CuSbSn (P3m1) / r2SCAN meta-GGA / density of states within about 0.2 eV of the Fermi level: 0.371 states/eV per atom / mean Fermi velocity: 9.869 10⁵ m/s
CGe$_4$SiSn$_2$ (Fmm2), +1.6% [001] uniaxial strain / HSE06 hybrid DFT / density of states within about 0.2 eV of the Fermi level: 0.009 states/eV per atom / energy relative to the unstrained cell: 1.867 meV/atom / uniaxial stress, positive in tension: 1.710 GPa
C$_4$SiTaV$_2$ (P3m1), +1% isotropic strain within the (10$\bar{1}$0) plane / r2SCAN+SOC / density of states within about 0.2 eV of the Fermi level: 0.585 states/eV per atom / energy relative to the unstrained cell: 2.848 meV/atom / mean in-plane stress, positive in tension: 3.787 GPa
Zr3In (P63/mmc) / rSCAN / density of states within about 0.2 eV of the Fermi level: 0.901 states/eV per atom
InNb$_3$ (P4/mmm) / DFT-LDA (remark: doubtful) / density of states within about 0.2 eV of the Fermi level: 0.662 states/eV per atom / mean Fermi velocity: 2.999 10⁵ m/s
GaIrMgSr (R3m) / rVV10 / density of states within about 0.2 eV of the Fermi level: 0.608 states/eV per atom
BaSrZn2Sn2 (P-3m1) / vdW-DF3-opt2 / density of states within about 0.2 eV of the Fermi level: 0.246 states/eV per atom
scandium monogermanide (Cmcm), biaxially strained by +1.6% in the (001) plane, cell otherwise fixed / DFT (PBEsol) / density of states within about 0.2 eV of the Fermi level: 0.507 states/eV per atom / mean Fermi velocity: 4.444 10⁵ m/s / energy relative to the unstrained cell: 6.887 meV/atom / mean in-plane stress, positive in tension: 3.506 GPa
Re$_4$ScTi (F$\bar{4}$3m) / DFT (PBEsol) / density of states within about 0.2 eV of the Fermi level: 0.986 states/eV per atom / shear modulus (Hill average): 66.34 GPa / Young's modulus (Hill average): 183.2 GPa / elastic constant C11: 311.0 GPa / elastic constant C12: 228.6 GPa / elastic constant C44: 91.31 GPa
Ge3C (R3m), -2.25% uniaxial strain along [11-20] / SCAN / density of states within about 0.2 eV of the Fermi level: 0.133 states/eV per atom
CrB-type niobium monoboride, +4.5% isotropic strain within the (010) plane / HSE06 hybrid DFT / density of states within about 0.2 eV of the Fermi level: 0.203 states/eV per atom / mean Fermi velocity: 5.697 10⁵ m/s / energy relative to the unstrained cell: 86.05 meV/atom / mean in-plane stress, positive in tension: 25.08 GPa
AgAlHfPd (F$\bar{4}$3m), at a pressure of 10 GPa / DFT (PBEsol) / density of states within about 0.2 eV of the Fermi level: 0.373 states/eV per atom / mean Fermi velocity: 5.289 10⁵ m/s
BiTl$_4$ (P$\bar{3}$m1) / HISS / density of states within about 0.2 eV of the Fermi level: 0.379 states/eV per atom
Cu$_4$MnSe$_4$ (I$\bar{4}$2m) / HSE06 hybrid DFT / density of states within about 0.2 eV of the Fermi level: 0.328 states/eV per atom / spin polarisation near the Fermi level: 72.07 % / largest spin moment on one atom: 4.165 μB
La$_2$SbSe (P4/mmm) / HSE06 hybrid DFT / density of states within about 0.2 eV of the Fermi level: 0.344 states/eV per atom / mean Fermi velocity: 7.660 10⁵ m/s
WHfSi2 (P21/m) / r2SCAN+SOC / density of states within about 0.2 eV of the Fermi level: 0.279 states/eV per atom
Au$_2$CuTa$_4$ (Cmmm) / WC / density of states within about 0.2 eV of the Fermi level: 0.771 states/eV per atom
Ti (P6/mmm), -1.2% uniaxial strain along [1-100] / SG4 (remark: doubtful: the average over energy may be far from the value at the Fermi level itself, and can even change the other way) / density of states within about 0.2 eV of the Fermi level: 0.972 states/eV per atom
MgZnIn (F-43m), on the lattice of MgAuIn / DFT (PBEsol) / density of states within about 0.2 eV of the Fermi level: 0.343 states/eV per atom / mean Fermi velocity: 10.52 10⁵ m/s / Drude plasma energy (mean over directions): 6.966 eV / resistivity times mean free path, ρλ (mean over directions): 11.63 10⁻¹⁶ Ω m²
As$_2$BiCsZn$_4$ (P4/mmm), at a pressure of 1.5 GPa / SCAN / density of states within about 0.2 eV of the Fermi level: 0.089 states/eV per atom
Cu2ZnSnSeSTe2 (Cm) / r2SCAN meta-GGA / density of states within about 0.2 eV of the Fermi level: 0.076 states/eV per atom
B$_2$NSb (R3m) / rSCAN / density of states within about 0.2 eV of the Fermi level: 0.129 states/eV per atom
NbZn$_6$Zr (P4/mmm) / HSE06 hybrid DFT / density of states within about 0.2 eV of the Fermi level: 0.409 states/eV per atom
Si$_7$Sn$_3$ (R3m) / DFT-LDA / density of states within about 0.2 eV of the Fermi level: 0.075 states/eV per atom